Computed values

optPBE-vdW run on Sn8GePb7 (No. 81), -2.4% (110) biaxial strain finished: near-Fermi-level density of states (DOS, window half-width ≈ 0.4 eV) = 0.207 states/eV per atom
mBEEF run on Ti8ZnC4 (No. 87) (remark: doubtful: the average over energy may be far from the value at the Fermi level itself, and can even change the other way) finished: near-Fermi-level density of states (DOS, window half-width ≈ 0.4 eV) = 0.655 states/eV per atom
MS1 run on ZrIrSi (Pnma) finished: near-Fermi-level density of states (DOS, window half-width ≈ 0.4 eV) = 0.507 states/eV per atom
HSE06 run on MgIn2ZnSn2 (No. 72) finished: near-Fermi-level density of states (DOS, window half-width ≈ 0.4 eV) = 0.323 states/eV per atom
PBEsol run on SrTaO3 (I4/mcm) finished: near-Fermi-level density of states (DOS, window half-width ≈ 0.4 eV) = 0.237 states/eV per atom
HISS run on Ta2MoAl7Co (Cm) finished: near-Fermi-level density of states (DOS, window half-width ≈ 0.4 eV) = 0.269 states/eV per atom
r2SCAN run on Li2TaO3 (No. 12), ordered Immm structure finished: near-Fermi-level density of states (DOS, window half-width ≈ 0.4 eV) = 0.173 states/eV per atom, energy relative to the C2/m ordering = -5.006 meV per atom
optB88-vdW run on InSb2Se4 (No. 12), C2/m site ordering, fraction of unlike pairs = 47% finished: near-Fermi-level density of states (DOS, window half-width ≈ 0.4 eV) = 0.315 states/eV per atom